Computed values

r2SCAN predicts that ruthenium at the Σ9 (221)[1$\bar{1}$0] symmetric tilt grain boundary in fcc iridium (Ir substitutional site, 0.6 Å off the boundary plane, 1 solute/0.89 nm²) (remark: this method missed its lab check) has an E$_{seg}$ relative to a substitutional site in bulk Ir (negative if bound) of 0.19 eV. r2SCAN predicts that Si at the coincidence interface of Ir(111) with Al-terminated α-Al2O3(0001) (substituting on the most open Ir site, one solute atom per 0.77 nm², matched at 3:1 surface cells, rotated by 30°, Al2O3 strained by -1.1% and -1.1%) (remark: not checked against measurements; an idealized interface, with no sites tried inside the Al2O3; the cell's two interfaces act on each other across the thin layer) has an E$_{seg}$ relative to a substitutional site in bulk Ir (negative if bound) of -0.50 eV.